First-principles data

ZnSiN2 in P3m1, +0.75% biaxial strain in the (0001) plane; DFT (PBE); lattice constant a 3.096 Å; lattice constant c 5.255 Å; density 4.626 g/cm³; mean distance to the nearest neighbour 1.797 Å; shortest distance from Zn to its first shell of neighbours 1.963 Å; longest distance from Zn to its first shell of neighbours 2.128 Å
3R-molybdenum(IV) sulfide; GW (G0W0 from PBE); calculated smallest direct gap 2.284 eV
InGa₂Al₂P₅ in No. 160; DFT (r2SCAN); mean electron effective mass 0.37 electron masses
NbSSe in No. 164, in the MoSSe lattice; DFT-LDA; density of states within about 0.2 eV of the Fermi level 0.838 states/eV per atom